| Formula | Space group | Functional | Remark | Result |
|---|---|---|---|---|
| Hf3Zr2S6Se4 | P3m1 | r2SCAN+rVV10 | - | harmonic average of the effective mass of holes over crystal directions 0.284 m_e |
| lithium metagermanate | Cc | TASK | doubtful | harmonic average of the effective mass of holes over crystal directions 7.159 m_e |
| Pb5Se4Te | R-3m | optB88-vdW | doubtful | harmonic average of the effective mass of holes over crystal directions 0.129 m_e |
| Y3BiO7 | Cmcm | r2SCAN | - | harmonic average of the effective mass of holes over crystal directions 1.522 m_e |
| Mg6HgO7 | Immm | r2SCAN | - | harmonic average of the effective mass of holes over crystal directions 2.351 m_e |
| At2Cl | C2 | rVV10 | doubtful | harmonic average of the effective mass of holes over crystal directions 1.399 m_e |
| LiBa2AgP2 | P-6m2 | PBEsol | - | harmonic average of the effective mass of holes over crystal directions 0.157 m_e; Voigt–Reuss–Hill shear modulus 34.02 GPa; VRH Young's modulus 83.51 GPa; elastic stiffness constant C11 107.3 GPa; elastic stiffness constant C12 28.97 GPa |
| MgIn2SiO6 | R3 | rVV10 | - | harmonic average of the effective mass of holes over crystal directions 4.130 m_e |
| Fr3OBr | P63/mmc | r2SCAN | doubtful | harmonic average of the effective mass of holes over crystal directions 1.968 m_e |
| Ba2ZrGeO6 | P4/mmm | PBEsol | doubtful | harmonic average of the effective mass of holes over crystal directions 1.188 m_e |
| Zn3STe2 | Imm2 | r2SCAN+rVV10 | - | harmonic average of the effective mass of holes over crystal directions 0.266 m_e |
| wolframite-type magnesium molybdate | P2/c | LDA | - | harmonic average of the effective mass of holes over crystal directions 2.841 m_e |
| In2SeBr4 | I4/mmm | LAK | - | harmonic average of the effective mass of holes over crystal directions 0.540 m_e |
| LiAgGa2S4 | I-4 | r2SCAN | doubtful | harmonic average of the effective mass of holes over crystal directions 1.797 m_e |
| SrCu2SiS3Se | P1 | LDA | - | harmonic average of the effective mass of holes over crystal directions 1.205 m_e |
| RbK2NaBr4 | P2/m | r2SCAN | - | harmonic average of the effective mass of holes over crystal directions 1.357 m_e |
| SnPb3SSe2Te | Pmm2 | HSE06 | doubtful: the gap is so narrow that the bands may be inverted | harmonic average of the effective mass of holes over crystal directions 0.075 m_e |
| NaRhSe2 | R-3m | LDA | - | harmonic average of the effective mass of holes over crystal directions 1.465 m_e; Voigt–Reuss–Hill shear modulus 30.04 GPa; VRH Young's modulus 77.66 GPa; elastic stiffness constant C11 140.4 GPa; elastic stiffness constant C12 49.88 GPa |
| LuScAu2O6 | P2/m | rMS-RPBEl | doubtful | harmonic average of the effective mass of holes over crystal directions 0.924 m_e |
| SrSi4O9 | C2 | r2SCAN | doubtful | harmonic average of the effective mass of holes over crystal directions 2.225 m_e |
| Na2SrSnCl6 | R3 | r2SCAN+rVV10 | - | harmonic average of the effective mass of holes over crystal directions 4.650 m_e |
| MgSnCl6 | R-3 | PBEsol | - | harmonic average of the effective mass of holes over crystal directions 0.955 m_e; Voigt–Reuss–Hill shear modulus 18.52 GPa; VRH Young's modulus 45.04 GPa; elastic stiffness constant C11 44.19 GPa; elastic stiffness constant C12 8.51 GPa |
| KCa2InCl6 | R3 | r2SCAN | doubtful | harmonic average of the effective mass of holes over crystal directions 2.965 m_e |
| In2S2Se | R-3m | r2SCAN+rVV10+SOC | - | harmonic average of the effective mass of holes over crystal directions 0.727 m_e |
| AlB3SbAs3 | Pm | SCAN | - | harmonic average of the effective mass of holes over crystal directions 0.275 m_e |
| AgCd2AlS4 | I-42m | r2SCAN+rVV10+SOC | doubtful | harmonic average of the effective mass of holes over crystal directions 1.308 m_e |
| defect chalcopyrite CdAl2S4 | I-4 | LDA | doubtful | harmonic average of the effective mass of holes over crystal directions 0.600 m_e |
| BeAl2SiAs4 | I-42m | PBEsol | - | harmonic average of the effective mass of holes over crystal directions 0.235 m_e; Voigt–Reuss–Hill shear modulus 46.65 GPa; VRH Young's modulus 116.2 GPa; elastic stiffness constant C11 117.4 GPa; elastic stiffness constant C12 53.34 GPa |
| HgZn5S6 | C222 | PBEsol | - | harmonic average of the effective mass of holes over crystal directions 0.362 m_e; Voigt–Reuss–Hill shear modulus 30.24 GPa; VRH Young's modulus 80.02 GPa; Poisson's ratio νH in the Hill approximation 0.323; isotropic aggregate VP 4.834 km/s |
| LaHTe2 | P21/m | r2SCAN+D3(BJ) | doubtful | harmonic average of the effective mass of holes over crystal directions 0.720 m_e |
| CaTlSeI | R3m | AK13 | - | harmonic average of the effective mass of holes over crystal directions 0.620 m_e |
| Fr2CsCuF6 | Fm-3m | PBEsol | - | harmonic average of the effective mass of holes over crystal directions 1.718 m_e; Voigt–Reuss–Hill shear modulus 10.90 GPa; VRH Young's modulus 29.61 GPa; elastic stiffness constant C11 69.84 GPa; elastic stiffness constant C12 17.33 GPa; elastic stiffness constant C44 5.48 GPa |